r2SCAN run on CuGaSnS4 (copper gallium tin sulfide) (space group Imma, orthorhombic) finished: compression modulus = 85 GPa
r2SCAN run on Ba2LaTaO6 (barium lanthanum tantalum oxide) (space group Cmc21, orthorhombic) finished: compression modulus = 63 GPa
r2SCAN run on V3Re3Os2B4 (vanadium rhenium osmium boride) (space group P1, triclinic), non-spin-polarized finished: compression modulus = 349 GPa
r2SCAN run on NaBC5 (space group Imm2) finished: compression modulus = 123 GPa